{"formula": "La2SeSF2", "sg": "Imm2", "xc": "r2SCAN+D3(BJ)", "remark": "doubtful: it includes the strain energy of another functional's geometry", "energy of mixing from LaSF and LaSeF in the P-6m2 structure [meV/atom]": 6.644}